DFT results

Compound  Case  Functional  Remark  Intensity-weighted band center in the harmonic approximation [cm⁻¹]
β-Si$_3$N$_4$(0001) covered with NH$_2$ (6.0 nm⁻²) and NH (6.0 nm⁻²)  band of the C-C stretch of CH bonded to two C and Hf (mixed with the bend of CH bonded to two C and Hf; the 2nd highest in wavenumber of 3 such; 6 modes per cell) at the reacting site after the step N-H* + Hf(MeCp)2Me(OMe) → N-Hf(MeCp)2(OMe)* + CH4, 1.5 nm² cell  DFT-PBEsol  such values missed their lab check in r2SCAN+rVV10; the product may have lower forms  1381